Relaxed structures from a DFT study of Cd on Si's site at the perfect 60° dislocation in Si (Fd-3m)

They can include metastable forms and reference structures, such as a clean host or a free molecule. Learned potentials proposed many of the starting structures, and made any amorphous part.

The defect in the dipole's cell (CdSi575), relaxed in r2SCAN:
576
Lattice="18.2425 -18.9558 -1.0481 21.6862 18.9558 0.6063 0 0 15.3992" pbc="T T T"
Si 17.618 -2.759 -0.059
Si 23.764 -0.403 -0.146
Si 25.895 0.436 -0.132
Si 19.83 -16.202 0.011
Si 22.114 -15.401 0.023
Si 15.47 -3.598 0.009
Si 22.094 -3.559 -0.03
Si 24.298 -2.731 -0.005
Si 15.496 -15.428 0.07
Si 15.648 -13.078 0.136
Si 22.278 -13.031 0.073
Si 24.551 -12.264 0.113
Si 17.852 -12.248 0.091
Si 17.893 -9.888 0.108
Si 24.595 -9.867 0.111
Si 20.102 -9.083 0.084
Si 13.497 -6.837 0.146
Si 20.044 -6.72 0.054
Si 26.841 -6.633 0.125
Si 15.637 -5.951 0.089
Si 22.254 -5.923 0.054
Si 29.088 -3.257 0.147
Si 11.295 -3.185 0.143
Si 13.54 -9.155 0.175
Si 26.85 -9.061 0.169
Si 29.09 -5.726 0.187
Si 11.341 -9.89 0.341
Si 10.888 -0.936 0.331
Si 31.544 -2.604 0.368
Si 9.126 -6.152 0.478
Si 38.807 -0.426 0.518
Si 32.311 -0.314 0.53
Si 6.912 -6.8 0.596
Si 9.141 -3.865 0.586
Si 34.569 0.397 0.555
Si 34.965 2.741 0.73
Si 4.992 -2.752 0.754
Si 30.805 3.827 0.903
Si 33.03 6.761 0.881
Si 5.437 -0.415 0.969
Si 7.71 0.309 1.038
Si 1.156 0.409 0.975
Si 30.813 6.112 1
Si 8.4 2.62 1.134
Si 28.6 9.848 1.128
Si 28.696 2.979 1.239
Si 29.141 0.704 1.304
Si 10.838 3.295 1.342
Si 10.839 5.751 1.297
Si 26.469 6.739 1.274
Si 13.084 9.071 1.316
Si 26.415 9.075 1.27
Si 24.306 13.055 1.342
Si 17.671 5.916 1.43
Si 24.299 5.925 1.379
Si 13.09 6.644 1.36
Si 19.884 6.71 1.425
Si 19.835 9.073 1.397
Si 15.341 9.87 1.375
Si 22.048 9.873 1.368
Si 22.097 12.232 1.392
Si 15.389 12.266 1.377
Si 17.665 13.024 1.415
Si 24.461 15.409 1.416
Si 15.612 2.729 1.495
Si 22.3 2.746 1.531
Si 17.82 3.55 1.512
Si 24.456 3.576 1.46
Si 17.836 15.392 1.468
Si 20.123 16.188 1.477
Si 13.964 -0.457 1.677
Si 20.499 -0.414 1.74
Si 16.101 0.391 1.665
Si 27.158 -0.319 1.806
Si 22.665 0.404 1.757
Si 18.77 -15.399 1.95
Si 18.746 -3.568 1.883
Si 25.525 -3.508 1.95
Si 14.369 -2.808 1.928
Si 20.927 -2.759 1.874
Si 16.536 -16.235 1.974
Si 18.937 -13.039 2.005
Si 21.173 -12.237 2
Si 21.22 -9.87 2.009
Si 16.797 -9.097 2.038
Si 23.455 -9.08 2.026
Si 16.734 -6.744 2.014
Si 23.412 -6.702 1.99
Si 18.917 -5.928 1.971
Si 25.644 -5.887 2.029
Si 12.36 -3.912 2.047
Si 27.76 -2.624 2.019
Si 14.586 -12.262 2.069
Si 14.615 -9.926 2.096
Si 27.973 -9.91 2.113
Si 30.226 -6.6 2.137
Si 12.432 -6.194 2.123
Si 32.519 -5.868 2.25
Si 10.236 -9.17 2.302
Si 32.647 -3.482 2.293
Si 10.227 -6.87 2.365
Si 34.999 -2.756 2.358
Si 31.252 0.681 2.369
Si 5.865 -5.975 2.543
Si 8.122 -2.958 2.545
Si 35.552 -0.433 2.472
Si 37.807 0.381 2.474
Si 5.937 -3.647 2.645
Si 33.976 3.614 2.677
Si 10.84 -0.903 2.775
Si 31.774 2.935 2.773
Si 34.068 5.943 2.776
Si 2.197 -0.403 2.901
Si 4.483 0.403 2.938
Si 8.563 -0.675 2.958
Si 4.958 2.742 2.996
Si 29.719 6.817 2.966
Si 29.697 9.119 3.029
Si 7.302 3.468 3.061
Si 7.422 5.861 3.095
Si 27.57 5.98 3.192
Si 9.708 6.608 3.199
Si 11.96 9.918 3.221
Si 25.322 9.897 3.192
Si 25.351 12.232 3.242
Si 12.142 2.628 3.322
Si 27.674 3.64 3.267
Si 14.28 5.884 3.305
Si 16.514 6.698 3.342
Si 23.193 6.722 3.303
Si 16.478 9.078 3.308
Si 23.139 9.074 3.283
Si 18.719 9.862 3.321
Si 18.773 12.23 3.336
Si 21.015 13.027 3.327
Si 25.558 2.782 3.398
Si 14.386 3.5 3.383
Si 21.166 3.559 3.435
Si 21.005 5.917 3.353
Si 21.193 15.387 3.391
Si 23.437 16.215 3.369
Si 12.678 0.307 3.504
Si 18.982 2.751 3.457
Si 17.199 -0.422 3.637
Si 19.357 0.403 3.633
Si 23.887 -0.398 3.695
Si 26.05 0.472 3.708
Si 22.095 -3.556 3.82
Si 17.625 -2.765 3.798
Si 24.309 -2.742 3.844
Si 19.834 -16.2 3.864
Si 15.483 -15.431 3.908
Si 22.113 -15.395 3.874
Si 22.277 -13.028 3.923
Si 17.848 -12.252 3.938
Si 20.101 -9.084 3.932
Si 20.044 -6.72 3.9
Si 15.636 -5.957 3.944
Si 22.256 -5.922 3.901
Si 15.48 -3.602 3.854
Si 11.217 -3.003 3.856
Si 15.64 -13.077 3.974
Si 24.549 -12.263 3.962
Si 17.891 -9.891 3.957
Si 24.593 -9.87 3.96
Si 26.848 -9.069 4.02
Si 13.51 -6.875 4.05
Si 26.836 -6.645 3.976
Si 29.089 -5.756 4.04
Si 29.077 -3.309 3.994
Si 13.545 -9.185 4.054
Si 11.339 -9.909 4.194
Si 31.516 -2.644 4.21
Si 9.134 -6.103 4.316
Si 32.129 -0.325 4.282
Si 6.921 -6.765 4.439
Si 9.133 -3.804 4.41
Si 38.83 -0.435 4.384
Si 34.452 0.405 4.358
Si 5.017 -2.754 4.619
Si 34.944 2.735 4.569
Si 33.021 6.739 4.735
Si 1.152 0.413 4.827
Si 30.809 3.78 4.767
Si 5.539 -0.428 4.859
Si 30.807 6.078 4.854
Si 7.881 0.288 4.976
Si 8.433 2.626 4.995
Si 28.6 9.883 4.974
Si 26.438 6.819 5.082
Si 26.402 9.136 5.098
Si 10.853 3.303 5.201
Si 10.845 5.755 5.152
Si 24.297 5.936 5.222
Si 13.094 6.646 5.211
Si 13.086 9.073 5.167
Si 19.834 9.074 5.246
Si 15.343 9.868 5.226
Si 22.049 9.875 5.215
Si 22.099 12.235 5.242
Si 15.392 12.26 5.23
Si 24.313 13.048 5.193
Si 15.599 2.73 5.34
Si 28.722 2.947 5.258
Si 24.444 3.583 5.308
Si 17.666 5.915 5.28
Si 19.881 6.71 5.273
Si 17.668 13.017 5.267
Si 17.842 15.382 5.322
Si 24.477 15.405 5.275
Si 20.126 16.182 5.329
Si 22.294 2.753 5.37
Si 17.813 3.547 5.359
Si 13.825 -0.502 5.499
Si 15.986 0.38 5.499
Si 20.527 -0.413 5.563
Si 22.688 0.41 5.557
Si 18.75 -3.57 5.737
Si 20.931 -2.759 5.723
Si 27.235 -0.323 5.688
Si 16.525 -16.234 5.816
Si 18.764 -15.404 5.798
Si 23.411 -6.702 5.841
Si 18.925 -5.929 5.822
Si 12.287 -3.741 5.81
Si 25.53 -3.506 5.802
Si 14.37 -2.81 5.765
Si 18.933 -13.042 5.855
Si 14.601 -12.276 5.923
Si 21.171 -12.239 5.851
Si 21.218 -9.871 5.859
Si 16.802 -9.096 5.889
Si 23.455 -9.082 5.877
Si 16.743 -6.741 5.865
Si 12.385 -6.066 5.938
Si 25.645 -5.887 5.88
Si 27.778 -2.639 5.868
Si 14.631 -9.951 5.955
Si 27.974 -9.91 5.965
Si 30.228 -6.606 5.993
Si 10.241 -9.149 6.141
Si 32.519 -5.87 6.101
Si 32.644 -3.483 6.142
Si 10.22 -6.846 6.203
Si 34.993 -2.757 6.2
Si 35.49 -0.424 6.278
Si 37.773 0.382 6.302
Si 31.383 0.65 6.262
Si 5.882 -5.965 6.401
Si 8.184 -2.954 6.419
Si 29.097 0.869 6.398
Si 5.982 -3.634 6.51
Si 34.01 3.622 6.535
Si 31.822 2.937 6.632
Si 34.08 5.948 6.628
Si 2.181 -0.405 6.736
Si 4.447 0.412 6.751
Si 4.958 2.746 6.839
Si 29.71 6.845 6.801
Si 8.767 -0.73 6.917
Si 7.302 3.481 6.903
Si 7.421 5.869 6.941
Si 29.702 9.144 6.866
Si 27.506 6.16 7.019
Si 9.708 6.612 7.049
Si 27.571 3.877 7.053
Si 23.192 6.731 7.148
Si 23.14 9.083 7.132
Si 11.962 9.915 7.075
Si 25.328 9.898 7.055
Si 25.364 12.235 7.1
Si 12.146 2.598 7.182
Si 25.552 2.794 7.236
Si 14.384 3.491 7.237
Si 14.277 5.878 7.158
Si 21.006 5.919 7.201
Si 16.512 6.694 7.194
Si 16.477 9.075 7.161
Si 18.718 9.859 7.173
Si 18.771 12.226 7.189
Si 21.013 13.022 7.179
Si 21.187 15.381 7.242
Si 23.426 16.211 7.214
Si 18.98 2.752 7.302
Si 21.164 3.559 7.281
Si 17.194 -0.418 7.444
Si 12.742 0.282 7.429
Si 19.363 0.403 7.448
Si 23.806 -0.398 7.518
Si 25.949 0.447 7.508
Si 17.616 -2.759 7.64
Si 19.833 -16.205 7.713
Si 22.115 -15.403 7.725
Si 15.469 -3.597 7.708
Si 22.096 -3.556 7.669
Si 24.303 -2.733 7.689
Si 15.498 -15.432 7.765
Si 15.646 -13.081 7.833
Si 22.279 -13.033 7.773
Si 24.551 -12.266 7.814
Si 17.85 -12.249 7.789
Si 17.892 -9.89 7.807
Si 24.595 -9.871 7.811
Si 20.102 -9.083 7.784
Si 13.498 -6.834 7.844
Si 20.045 -6.72 7.753
Si 26.839 -6.64 7.828
Si 15.637 -5.949 7.788
Si 22.255 -5.921 7.752
Si 29.09 -3.294 7.849
Si 11.296 -3.181 7.842
Si 13.542 -9.151 7.873
Si 26.849 -9.066 7.871
Si 29.093 -5.748 7.893
Si 11.344 -9.881 8.038
Si 10.887 -0.933 8.034
Si 31.538 -2.629 8.064
Si 9.127 -6.145 8.178
Si 38.806 -0.428 8.227
Si 32.232 -0.324 8.186
Si 34.512 0.398 8.234
Si 6.913 -6.789 8.297
Si 9.142 -3.86 8.286
Si 34.968 2.732 8.423
Si 4.993 -2.754 8.455
Si 30.803 3.848 8.581
Si 33.032 6.77 8.574
Si 5.44 -0.417 8.671
Si 7.712 0.308 8.74
Si 1.157 0.406 8.68
Si 30.816 6.132 8.686
Si 8.401 2.62 8.835
Si 28.597 9.862 8.829
Si 29.044 0.92 8.855
Si 28.638 3.172 8.955
Si 10.839 3.295 9.044
Si 10.84 5.75 8.999
Si 26.427 6.823 8.985
Si 13.085 9.071 9.02
Si 26.395 9.137 8.98
Si 24.309 13.048 9.043
Si 24.432 3.593 9.143
Si 17.671 5.917 9.13
Si 24.284 5.942 9.073
Si 13.091 6.643 9.062
Si 19.885 6.71 9.123
Si 19.836 9.073 9.097
Si 15.342 9.869 9.079
Si 22.049 9.873 9.068
Si 22.098 12.231 9.092
Si 15.389 12.264 9.084
Si 17.666 13.022 9.118
Si 24.463 15.403 9.118
Si 15.613 2.73 9.193
Si 22.284 2.755 9.221
Si 17.82 3.552 9.209
Si 17.834 15.39 9.174
Si 20.123 16.186 9.18
Si 13.964 -0.456 9.377
Si 20.498 -0.412 9.415
Si 16.101 0.392 9.365
Si 22.662 0.412 9.411
Si 27.172 -0.28 9.457
Si 18.768 -15.399 9.648
Si 18.745 -3.567 9.581
Si 25.535 -3.486 9.647
Si 14.37 -2.806 9.628
Si 20.927 -2.756 9.57
Si 16.532 -16.236 9.672
Si 18.937 -13.038 9.703
Si 21.174 -12.235 9.699
Si 21.222 -9.866 9.708
Si 16.798 -9.096 9.737
Si 23.458 -9.074 9.725
Si 16.735 -6.743 9.713
Si 23.417 -6.693 9.689
Si 18.917 -5.926 9.67
Si 25.65 -5.871 9.728
Si 12.36 -3.909 9.747
Si 27.776 -2.592 9.706
Si 14.586 -12.26 9.765
Si 14.615 -9.924 9.794
Si 27.973 -9.911 9.816
Si 30.224 -6.601 9.847
Si 12.434 -6.191 9.822
Si 10.239 -9.164 10
Si 32.516 -5.864 9.958
Si 32.635 -3.474 10.003
Si 31.162 0.72 9.999
Si 10.229 -6.865 10.063
Si 34.987 -2.754 10.058
Si 5.865 -5.975 10.248
Si 8.123 -2.957 10.247
Si 35.498 -0.424 10.16
Si 37.775 0.384 10.167
Si 5.938 -3.647 10.348
Si 31.782 2.942 10.437
Si 33.982 3.616 10.36
Si 10.842 -0.903 10.479
Si 34.068 5.945 10.468
Si 2.2 -0.406 10.603
Si 4.485 0.402 10.639
Si 8.565 -0.675 10.661
Si 4.959 2.741 10.697
Si 29.72 6.828 10.658
Si 29.699 9.13 10.725
Si 7.302 3.467 10.763
Si 7.422 5.861 10.796
Si 27.609 3.764 10.945
Si 27.538 6.08 10.89
Si 9.708 6.607 10.9
Si 11.96 9.917 10.927
Si 25.316 9.909 10.918
Si 12.144 2.627 11.023
Si 14.282 5.883 11.007
Si 16.517 6.696 11.044
Si 23.188 6.724 11.007
Si 16.48 9.077 11.011
Si 23.136 9.077 10.987
Si 18.721 9.86 11.023
Si 18.774 12.228 11.038
Si 25.349 12.239 10.956
Si 21.017 13.024 11.03
Si 25.526 2.821 11.081
Si 14.389 3.499 11.084
Si 21.162 3.56 11.135
Si 21.002 5.917 11.055
Si 21.194 15.385 11.092
Si 23.439 16.21 11.071
Si 12.68 0.307 11.205
Si 18.98 2.752 11.156
Si 17.208 -0.421 11.332
Si 19.369 0.405 11.324
Si 25.988 0.505 11.328
Si 23.847 -0.383 11.35
Si 22.098 -3.548 11.517
Si 17.627 -2.763 11.497
Si 24.308 -2.72 11.535
Si 19.83 -16.199 11.562
Si 15.478 -15.43 11.604
Si 22.11 -15.393 11.573
Si 22.277 -13.026 11.622
Si 17.849 -12.25 11.636
Si 20.103 -9.081 11.631
Si 20.047 -6.716 11.599
Si 15.637 -5.955 11.643
Si 22.258 -5.915 11.6
Si 15.481 -3.601 11.553
Si 11.218 -3.004 11.557
Si 15.64 -13.074 11.672
Si 24.548 -12.26 11.661
Si 17.893 -9.888 11.655
Si 24.594 -9.866 11.659
Si 26.848 -9.062 11.72
Si 13.511 -6.874 11.748
Si 26.835 -6.634 11.677
Si 29.082 -5.737 11.743
Si 29.071 -3.279 11.694
Si 13.546 -9.184 11.752
Si 11.34 -9.908 11.891
Si 31.5 -2.609 11.914
Si 9.135 -6.105 12.017
Si 32.034 -0.264 11.974
Si 6.923 -6.769 12.142
Si 9.133 -3.805 12.111
Si 38.816 -0.432 12.072
Si 34.399 0.417 12.057
Si 5.017 -2.754 12.321
Si 34.935 2.743 12.264
Si 30.826 3.775 12.43
Si 33.026 6.739 12.428
Si 1.143 0.414 12.519
Si 30.81 6.075 12.538
Si 5.54 -0.428 12.561
Si 7.882 0.288 12.677
Si 8.434 2.626 12.696
Si 28.603 9.876 12.678
Si 28.731 2.92 12.766
Si 26.439 6.814 12.821
Si 26.404 9.134 12.823
Si 10.854 3.303 12.902
Si 10.846 5.755 12.852
Si 24.293 5.938 12.928
Si 13.095 6.645 12.912
Si 13.086 9.072 12.869
Si 19.835 9.071 12.949
Si 15.342 9.869 12.928
Si 22.049 9.872 12.921
Si 22.099 12.233 12.945
Si 15.391 12.263 12.932
Si 24.312 13.05 12.905
Si 15.602 2.728 13.042
Si 24.434 3.586 13.015
Si 17.668 5.911 12.982
Si 19.882 6.706 12.978
Si 17.667 13.019 12.966
Si 17.837 15.385 13.019
Si 24.477 15.406 12.981
Si 20.121 16.184 13.026
Si 22.285 2.755 13.074
Si 17.817 3.543 13.062
Si 13.832 -0.504 13.199
Si 15.996 0.378 13.199
Si 20.533 -0.408 13.263
Si 26.962 -0.291 13.346
Si 22.695 0.414 13.257
Si 18.754 -3.566 13.435
Si 20.935 -2.754 13.422
Si 16.517 -16.231 13.515
Si 18.759 -15.401 13.496
Si 21.172 -12.236 13.55
Si 23.415 -6.69 13.54
Si 18.929 -5.923 13.521
Si 12.287 -3.746 13.51
Si 25.531 -3.47 13.498
Si 14.37 -2.813 13.465
Si 18.933 -13.039 13.553
Si 14.62 -12.254 13.622
Si 21.22 -9.866 13.559
Si 16.81 -9.085 13.588
Si 23.458 -9.074 13.576
Si 16.747 -6.734 13.564
Si 12.383 -6.072 13.638
Si 25.65 -5.867 13.581
Si 27.776 -2.563 13.557
Si 14.642 -9.935 13.655
Si 27.974 -9.906 13.663
Si 30.225 -6.594 13.692
Si 10.238 -9.162 13.841
Si 32.515 -5.855 13.798
Si 32.638 -3.462 13.84
Si 10.217 -6.857 13.903
Si 34.99 -2.75 13.897
Si 35.478 -0.417 13.965
Si 37.765 0.386 13.991
Si 31.577 0.781 14.047
Si 5.883 -5.968 14.103
Si 8.184 -2.956 14.12
Cd 29.113 0.693 14.063
Si 5.982 -3.637 14.211
Si 34.05 3.673 14.233
Si 31.86 3.041 14.332
Si 34.104 5.985 14.329
Si 2.177 -0.4 14.43
Si 4.444 0.415 14.447
Si 4.957 2.747 14.537
Si 29.721 6.814 14.498
Si 8.767 -0.732 14.617
Si 7.301 3.483 14.602
Si 7.421 5.871 14.64
Si 29.7 9.12 14.567
Si 27.638 3.704 14.706
Si 27.55 6.03 14.701
Si 9.708 6.614 14.747
Si 23.142 9.077 14.837
Si 11.961 9.922 14.773
Si 25.332 9.89 14.773
Si 25.366 12.23 14.809
Si 12.146 2.596 14.882
Si 25.547 2.779 14.937
Si 14.385 3.488 14.937
Si 14.278 5.875 14.858
Si 21.01 5.914 14.907
Si 16.512 6.692 14.894
Si 23.197 6.724 14.859
Si 16.477 9.073 14.859
Si 18.717 9.859 14.873
Si 18.77 12.226 14.887
Si 21.011 13.023 14.879
Si 21.185 15.383 14.939
Si 23.423 16.217 14.913
Si 18.984 2.75 15.008
Si 21.169 3.555 14.992
Si 17.204 -0.417 15.147
Si 12.744 0.28 15.127
Si 19.377 0.402 15.157
